Computed values

GeS, sheet, biaxially strained in plane by +1.5% by PBE -> energy relative to the unstrained cell 2.435 meV/atom, mean in-plane stress, positive in tension 0.628 N/m
BaRbFe4As4 (space group Cmmm), spins alternating (001) planes by LDA -> theoretical band gap 0.00 eV
La₃Si₂N₃O₄ (space group I-4m2, tetragonal), in the La₃Ti₂N₃O₄ lattice by PBE -> electron effective mass 0.33 m_e
ordered Ga₀.₂₅Al₀.₇₅As (space group Amm2, orthorhombic) by GFN1-xTB (tight binding) -> volume 22.2 Å³/atom
ordered W₀.₅Mo₀.₅Te₂ (space group Pm, monoclinic) by PBE+D3(BJ) -> formation energy -0.16 eV/atom
HfGe₂SiO₈ (space group C222, orthorhombic) by PBE (remark: doubtful) -> hole mass (harmonic mean over directions) 2.157 m_e
MgSnN2 (space group P3m1) by LDA -> volume 13.7 Å³/atom
Cd₄SSe₂Te (space group Pm, monoclinic), -0.75% uniaxial strain parallel to [010] by PBE -> volume 30.3 Å³/atom
BiBaLi (space group P-6m2, hexagonal) by PBEsol -> hole mass (harmonic mean over directions) 0.075 m_e
HfSSe, sheet, +1% biaxial strain in its plane by LDA (remark: doubtful) -> ionization potential 5.87 eV
Al₃ScLa₂O₉ (space group Cmmm, orthorhombic), at 2 gigapascals by PBE -> longest distance from Sc to its first shell of neighbours 2.659 Å, change in volume -1.003 %
InTe-II by PBEsol -> density of states within about 0.2 eV of the Fermi level 0.452 states/eV per atom, mean Fermi velocity 10.27 10⁵ m/s
CdSiAsCl (space group P3m1, trigonal), at 4 gigapascals by rev-vdW-DF2 -> lattice constant a 4.026 Å, lattice constant c 13.35 Å, density 4.446 g/cm³, mean distance to the nearest neighbour 2.478 Å, shortest distance from Cl to its first shell of neighbours 2.329 Å, longest distance from Cl to its first shell of neighbours 2.711 Å
AuPd (space group Fd-3m, cubic) by MACE-MPA-0 (machine-learned potential) -> volume 16.7 Å³/atom
MoSTe (space group R3m, rhombohedral), at 4 gigapascals by TASK -> theoretical band gap 0.32 eV
Ni₂PdIrSi₄ (space group Pm, monoclinic) by r2SCAN (remark: doubtful: it includes the strain energy of another functional's geometry) -> formation energy -0.54 eV/atom
ordered Sn₀.₁Si₀.₉ (space group R3m, rhombohedral), strained +2.25% in shear between [11-20] and [0001] by PBE -> theoretical band gap 0.00 eV
TiScLa₂O₆ (space group P4/mmm, tetragonal) by PBEsol -> density of states within about 0.2 eV of the Fermi level 0.477 states/eV per atom, spin polarisation near the Fermi level 12.76 %, largest spin moment on one atom 0.149 μB
NbVLi₂O₆ (space group Amm2, orthorhombic) by MACE-MPA-0 (machine-learned potential) -> lowest optical phonon at the zone centre (negative if imaginary) 83.59 cm⁻¹
PtVSe₂Te₂ (space group P2/m, monoclinic) by HSEsol -> theoretical band gap 0.00 eV
SnPt₂Cr₂Sb (space group R3m, rhombohedral) by PET-OMat-S (machine-learned potential) (remark: not the ground state) -> volume 19.9 Å³/atom
PdZrSe₄ (space group P2/m, monoclinic), +2.4% uniaxial strain parallel to [001] by LDA -> volume 21.5 Å³/atom
Ni₃PdCo₂Fe₂ (space group Pmm2, orthorhombic), strained +1.5% in shear between [100] and [010] by PBE -> density of states within about 0.2 eV of the Fermi level 0.725 states/eV per atom, spin polarisation near the Fermi level -56.86 %, largest spin moment on one atom 2.940 μB
VHgPb₃P₄ (space group P-43m, cubic), at 8 gigapascals by r2SCAN (remark: doubtful) -> density of states within about 0.2 eV of the Fermi level 0.444 states/eV per atom
AgSe3 (space group P4/mmm) by r2SCAN+D3(BJ) -> density of states within about 0.2 eV of the Fermi level 0.415 states/eV per atom, mean Fermi velocity 11.12 10⁵ m/s
InScO₃ (space group R32, rhombohedral), +1.6% strain along [11-20], no Poisson relaxation by WC -> theoretical band gap 2.71 eV
SnCSi (space group C2/m, monoclinic) by PET-OMat-S (machine-learned potential) -> shear modulus (Hill average) 67.31 GPa, Young's modulus (Hill average) 166.0 GPa
Al₂Ga₃InN₆ (space group Cm, monoclinic) by PBE -> electron effective mass 0.18 m_e
Cu₄OS (space group P-43m, cubic) by r2SCAN+rVV10 -> theoretical smallest direct gap 1.433 eV
α-Mg₃Sb₂, -2.25% isotropic strain within the (0001) plane by PBEsol -> energy relative to the unstrained cell 8.803 meV/atom, mean in-plane stress, positive in tension -2.528 GPa
α-quartz SiO₂ by rigid-ion Morse (force field) -> energy relative to the C2/c structure -45.68 meV/atom
ScSnSbTe₄, sheet by LDA (remark: doubtful) -> electron affinity 3.98 eV